Computed values

Formula, Symmetry, System, Functional, Result
HfZrS2TeSe, Pm, -1.2% biaxial strain in the (001) plane, HSE06, calculated energy gap 0.00 eV
ordered Zr0.5Ti0.5S2, P-4m2, -, WC, calculated minimum direct band gap 0.262 eV
PtCoNiSi6, P3m1, -, RPBE, calculated energy gap 0.00 eV
ordered Cd0.5Zn0.5Te, Cm, -1.5% biaxial strain in the (001) plane, r²SCAN, lattice parameter along the a axis 16.32 angstrom; length of lattice vector b 4.391 angstrom; cell parameter along the c axis 7.821 angstrom; D_calc 5.739 g/cm3; average nearest-neighbour interatomic distance 2.689 angstrom; min. Cd–1NN distance 2.792 angstrom